Ag₂CdSnSe₂S₂ [Fmm2, #42], tin-site vacancy / r²SCAN+rVV10 with HSE06 band edges / E(2+/+) - E_VBM: 0.33 eV / E_CBM - E(2+/+): 0.58 eV / E(+/0) - E_VBM: 0.63 eV / E_CBM - E(+/0): 0.28 eV
TiSn₉O₂₀ [C2/m, #12], aluminum substituting for titanium / r²SCAN with HSE06 band edges (remark: further charges may be stable) / E(0/−) - E_VBM: 0.92 eV / E_CBM - E(0/−): 2.35 eV
MgSi₂B₁₂ [Pnma, #62], gallium substituting for silicon, 4c site (0.08, 0.25, 0.87) / r²SCAN with HSE06 band edges / E(0/−) - E_VBM: 1.17 eV / E_CBM - E(0/−): 1.47 eV
Sr2ZnP2 [Ibam], interstitial Sr / hybrid DFT (HSE06) (remark: further charges may be stable) / E(2+/+) - E_VBM: 1.29 eV / E_CBM - E(2+/+): 0.11 eV / E(+/0) - E_VBM: 1.37 eV / E_CBM - E(+/0): 0.03 eV
ZrS2 [R-3m], N on S's site, site 6c at 0 0 0.21 / hybrid DFT (HSE06) (remark: further charges may be stable) / E(+/−) - E_VBM: 0.12 eV / E_CBM - E(+/−): 1.52 eV
GeS [P21/m], Li on Ge's site / r²SCAN+rVV10 with HSE06 band edges (remark: The perfect crystal gains by a distortion that a defect or a carrier set off in another calculation, so it is probably unstable at 0 K, and these numbers are for the undistorted form) / E(0/−) - E_VBM: 0.01 eV / E_CBM - E(0/−): 0.46 eV
monoclinic SrNb₂O₆, strontium self-interstitial / hybrid DFT (HSE06) (remark: further charges may be stable) / E(2+/+) - E_VBM: 4.20 eV / E_CBM - E(2+/+): 0.34 eV
ordered Ga₀.₂₅Al₀.₇₅N [P-43m, #215], antisite nitrogen on the aluminum sublattice / r²SCAN with HSE06 band edges / E(−/2−) - E_VBM: 4.23 eV / E_CBM - E(−/2−): 0.40 eV
w-AlN, palladium substituting for aluminum / r²SCAN with HSE06 band edges / E(2+/+) - E_VBM: 0.50 eV / E_CBM - E(2+/+): 5.10 eV / E(+/0) - E_VBM: 1.45 eV / E_CBM - E(+/0): 4.15 eV / E(0/−) - E_VBM: 2.80 eV / E_CBM - E(0/−): 2.80 eV
Zn₃BeSe₄ [P-43m, #215], selenium-site vacancy / hybrid DFT (HSE06) / E(2+/0) - E_VBM: 1.34 eV / E_CBM - E(2+/0): 1.64 eV / E(0/2−) - E_VBM: 2.67 eV / E_CBM - E(0/2−): 0.32 eV
MgCN₂ [R-3m, #166], nitrogen-site vacancy / r²SCAN with HSE06 band edges (remark: further charges may be stable) / E(+/0) - E_VBM: 3.96 eV / E_CBM - E(+/0): 1.13 eV
Ba₃Al₃As₅ [R-3c, #167], selenium substituting for arsenic, Wyck. 18e, frac. coords [0.63, 0, 0.25] / hybrid DFT (HSE06) / E(+/0) - E_VBM: 1.85 eV / E_CBM - E(+/0): 0.09 eV / E(0/−) - E_VBM: 1.90 eV / E_CBM - E(0/−): 0.04 eV
MoTe₂ [P-6m2, #187], rhenium substituting for molybdenum, Wyckoff position 2h (1/3, 2/3, 0.32) / r²SCAN+rVV10 with HSE06 band edges / E(+/0) - E_VBM: 0.83 eV / E_CBM - E(+/0): 0.44 eV / E(0/−) - E_VBM: 1.23 eV / E_CBM - E(0/−): 0.05 eV
As₂SeS₂ [P2₁/c, #14], tin substituting for arsenic, Wyck. 4e, frac. coords [0.29, 0.67, 0.98] / r²SCAN+rVV10 with HSE06 band edges / E(+/0) - E_VBM: 0.31 eV / E_CBM - E(+/0): 1.49 eV / E(0/−) - E_VBM: 0.75 eV / E_CBM - E(0/−): 1.04 eV
Sr₂GeO₄ [P2₁/c, #14], oxygen self-interstitial / r²SCAN with HSE06 band edges / E(−/2−) - E_VBM: 2.71 eV / E_CBM - E(−/2−): 2.81 eV
SmOF [R-3m], O vacancy / hybrid DFT (HSE06) (remark: further charges may be stable; 4f levels left out) / E(−/2−) - E_VBM: 5.77 eV / E_CBM - E(−/2−): 0.47 eV